BeHgCdS3 in Imm2 was studied in rSCAN (remark: doubtful: it includes the strain energy of another functional's geometry), where its formation energy from the elements equals -0.66 eV atom⁻¹.

TiCuGeSi in P4/nmm, No. 129 was studied in DFT-PBEsol, where its formation energy from the elements equals -0.46 eV atom⁻¹.

CaMg3O2S2 in C2, No. 5 was studied in r2SCAN-L (remark: doubtful: it includes the strain energy of another functional's geometry), where its formation energy from the elements equals -2.22 eV atom⁻¹.

Zr2SnAsTe2 in P-4m2 was studied in rVV10, where its formation energy from the elements equals -0.68 eV atom⁻¹.

Within PET-OMat-S (machine-learned potential), Ti3TaC2As2 in P3m1, No. 156 is found to have a formation energy from the elements of -0.87 eV atom⁻¹.

CaLaAsSe in R3m, No. 160 was studied in rev-vdW-DF2 (remark: doubtful: it includes the strain energy of another functional's geometry), where its formation energy from the elements equals -1.78 eV atom⁻¹.

Within rVV10, VCrSe2 in P-4m2, No. 115 is found to have a formation energy from the elements of -0.43 eV atom⁻¹.

ScCdInO4 in R3m, No. 160 was studied in MACE-MPA-0 (machine-learned potential), where its formation energy from the elements equals -2.21 eV atom⁻¹.

LaTaAs2 in R-3m, No. 166 was studied in MACE-MPA-0 (machine-learned potential), where its formation energy from the elements equals -0.85 eV atom⁻¹.

Within PET-OMAD-S+D3(BJ) (machine-learned potential), ScAs3S6 in R3m, No. 160 is found to have a formation energy from the elements of -0.68 eV atom⁻¹.

Within DFT-r2SCAN, ScNi2Si2 in I4/mmm, No. 139 is found to have a formation energy from the elements of -0.81 eV atom⁻¹.

Within DFT-r2SCAN, PbGe7 in P-4m2, No. 115 is found to have a formation energy from the elements of 0.10 eV atom⁻¹.

BeHgGeTe4 in I-4, No. 82 was studied in PET-MAD-S 1.6 (machine-learned potential), where its formation energy from the elements equals -0.22 eV atom⁻¹.

SrTa2S6 in P-31m was studied in optB86b-vdW, where its formation energy from the elements equals -1.32 eV atom⁻¹.

LiAgCu in P3m1 was studied in SevenNet-l3i5 (machine-learned potential), where its formation energy from the elements equals 0.00 eV atom⁻¹.

Within MS-PBEl, ZrNiAs in P6_3/mmc, No. 194 is found to have a formation energy from the elements of -0.96 eV atom⁻¹.

Within DFT-HSE06, Mg5HgO6 in P4/mmm, No. 123 (remark: doubtful: it includes the strain energy of another functional's geometry) is found to have a formation energy from the elements of -2.27 eV atom⁻¹.

Sr2GaNbO6 in Fm-3m, No. 225 was studied in vdW-DF2, where its formation energy from the elements equals -3.03 eV atom⁻¹.

Within DFT-r2SCAN, Cd3Sn2Se4Te in R3m is found to have a formation energy from the elements of -0.50 eV atom⁻¹.

ordered In0.5Al0.5Sb in C222, No. 21 was studied in DFT (LDA) (remark: doubtful: it includes the strain energy of another functional's geometry), where its formation energy from the elements equals 0.01 eV atom⁻¹.

InAl3N3Sb in P3m1, No. 156 was studied in r2SCAN+D4 (remark: doubtful: it includes the strain energy of another functional's geometry), where its formation energy from the elements equals -0.64 eV atom⁻¹.

SrCaTe2 in R-3m was studied in MACE-MPA-0 (machine-learned potential), where its formation energy from the elements equals -1.72 eV atom⁻¹.

Within DFT-PBEsol, BSi2As in I-42d is found to have a formation energy from the elements of -0.06 eV atom⁻¹.

ordered Be2Si0.5Ge0.5 in R-3m, No. 166 was studied in DFT-PBEsol, where its formation energy from the elements equals 0.22 eV atom⁻¹.